Computed values

K2TaNbO6 [R3m], biaxial ε∥ = +0.75%, (0001) plane
functional: r2SCAN
electron effective mass: 0.71 mₑ

SrAl2ZrO6 [R32], under 3 GPa pressure
functional: rigid-ion Morse (force field)
cell volume per atom: 10.2 A^3/atom

ordered Si0.5Sn0.5 [Cm], biaxial ε∥ = +2%, (001) plane
functional: LDA
remark: doubtful
N(E) within ~0.4 eV of EF: 0.418 states/eV per atom

Sn3S2Se [C2/c]
functional: SevenNet-0 (machine-learned potential)
cell volume per atom: 26.2 A^3/atom

MnCoPtNi [Pmmm], biaxial ε∥ = +3%, (001) plane
functional: PBEsol
remark: doubtful
N(E) within ~0.2 eV of EF: 1.223 states/eV per atom
spin polarisation of the electronic states near the Fermi level: -11.41 %
energy relative to the unstrained structure: 11.30 meV/atom
avg. in-plane stress (+ = tension): 5.458 GPa

MoSeTe [P6_3mc]
functional: HSE06@PBE
calculated band gap: 0.95 eV

Ba2ZrPbO6 [P4/mmm], biaxial ε∥ = +2.4%, (001) plane
functional: PBEsol
remark: doubtful
reciprocal of the direction-averaged inverse hole effective mass: 1.431 mₑ

Ag2GaVTe4 [I-4]
functional: PBE0
magnetic moment: 0.25 μB/atom

Cu2BiCl [R3m]
functional: RPBE
N(E) within ~0.2 eV of EF: 0.234 states/eV per atom

face-centered cubic Pt
functional: AM05
N(E) within ~0.2 eV of EF: 1.772 states/eV per atom
mean Fermi speed: 4.339 10⁵ m/s
shear modulus (VRH average): 69.38 GPa
Young's modulus (Voigt–Reuss–Hill average): 192.9 GPa
elastic stiffness c11: 363.9 GPa
elastic stiffness c12: 256.2 GPa
measured: shear modulus = 63 GPa, Young's modulus = 170 GPa (fcc), C11 = 347 GPa (fcc), C12 = 251 GPa (cubic, single crystal, 298 K)

VWS2Se2 [P3m1], in the TaWS2Se2 lattice
functional: r2SCAN+rVV10
N(E) within ~0.2 eV of EF: 0.138 states/eV per atom
spin polarisation of the electronic states near the Fermi level: -30.57 %
highest spin magnetic moment among all atomic sites: 1.078 μ_B

anatase (TiO2), uniaxial strain ε = +2% along [001]
functional: HSE06
calculated band gap: 3.72 eV
measured: unstrained TiO2 (anatase, I41/amd): band gap = 3.2 eV (bulk)

In5GaN6 [P31m]
functional: GFN1-xTB (tight binding)
cell volume per atom: 16.5 A^3/atom

willemite-II Si3N4, uniaxial strain ε = +2.4% along [111]
functional: GLLB-SC
remark: doubtful
reciprocal of the direction-averaged inverse hole effective mass: 1.402 mₑ

ordered Sn2.5Ge0.5C2 [R3m], under 15 GPa pressure
functional: PBEsol
unit cell dimension a: 3.484 angstrom
cell parameter along the c axis: 45.70 angstrom
ρ_calc: 7.408 g cm⁻³
average nearest-neighbor distance ⟨dNN⟩: 2.157 angstrom
shortest Ge–neighbor distance in the first coordination shell: 2.502 angstrom
maximum distance from Ge to its first-shell neighbors: 2.517 angstrom

Pb8S2Se3Te3 [Pmm2], uniaxial strain ε = -1% along [001]
functional: PBE
energy relative to the unstrained structure: 0.542 meV/atom
uniaxial stress (+ tensile, − compressive): -0.548 GPa